First-principles data

compound  space group  system  method  remark  result
the reaction SiHCl3* → SiCl3* + H* on Si-terminated NbSi2(10-12)  -  -  RPBE//rev-vdW-DF2  the saddle is mainly another motion than the bond's breaking  TS energy vs. gas-phase reactant 0.64 eV
BBB* → B2* + B* on Mo(110)  -  -  harmonic transition-state theory on optB88-vdW//rev-vdW-DF2  the same calculation in rev-vdW-DF2 missed its lab check on barriers; a much lower path may exist  log10(k1/s⁻¹), forward step, T = 200 °C 0.1; log10(k1/s⁻¹), forward step, T = 300 °C 2.4; log10(k1/s⁻¹), forward step, T = 400 °C 4.0; log10 of the reverse rate constant in s⁻¹ at 300 °C, per site at unit coverages 8.0
(101) face of low cristobalite (SiO2) bearing 4.9 F atoms per nm²  -  etch step (*O)2SiF2 + CH3F(g) → (*O)SiF3 + *OCH3 (CH3F breaking the Si-O back bond; once the site has reacted with 1 HF), 1.63 nm² supercell  HSE06-D3(BJ)//r2SCAN+rVV10 with a CCSD(T) cluster correction  r2SCAN+rVV10 missed its lab check on barriers  Ea (from the adsorbed state) 2.89 eV; transition-state energy minus the sum of the isolated reactant energies 2.64 eV; reverse barrier height 2.94 eV; overall activation barrier ΔE‡ (largest uphill difference between any state and a subsequent one) 2.89 eV
(111)-oriented Al3Sc–O–Al3Sc sandwich with AuCu3-type leads and 27.7 interlayer atoms per nm²  -  sequence from the lowest layer up, close-packed rows parallel, top and bottom leads aligned  RPBE  the same calculation in r2SCAN missed its lab check; an idealized interface; the parted faces rebuild; a lower structure may exist  work of separation at the weakest cut 1.76 J/m2
amorphous indium gallium zinc oxide (In:Ga:Zn = 1:3:6 in atomic ratio) with interstitial hydrogen  -  defect charge -1, OH group bound through O to two Zn (2.02, 2.28 Å) and one Ga (2.10 Å), next-nearest O at 2.54 Å from H  r²SCAN  a learned potential made the glass; this method's wavenumbers just missed their lab check  harmonic O-H stretching frequency 3710 cm-1; bond length d(O-H) 0.967 Å; Bader atomic charge of H 0.54 e
rhombohedral indium gallium zinc oxide  R3m  Re substitutional on Zn  DD-RSH-CAM  -  zero-phonon line for electron capture in charge state +4 2.78 eV; Franck-Condon shift dFC for capture of an electron by a center of charge +4 1.01 eV; average phonon energy for electron capture in charge state +4 90 meV; classical NMP barrier (e⁻ capture, initial charge state +4) 0.77 eV; vertical emission energy for radiative electron capture by the +4 state 1.77 eV; luminescence band width at 300 K for capture of an electron by the defect with charge +4 0.73 eV
gas-phase reaction InCl2(StBu) → InCl2(SH) + Me2C=CH2  -  -  PBE0-D3(BJ)  -  imaginary frequency of the transition state (absolute value) 703 cm-1; d(C-H) of the breaking bond in the transition state 1.165 Å; d(S-C) of the breaking bond in the transition state 3.057 Å; transition-state S-H bond length (bond being formed) 2.158 Å
one excess Li atom in amorphous carbon hydrogenated to 36 at.% H  -  defect charge 0, energetically preferred site of each cell, arithmetic mean over cells  HSE06 on r2SCAN geometries  not checked against measurements; the glass is a bond-switching model; charge or spin leaves the guest in some cells  solution energy relative to a free Li atom -1.46 eV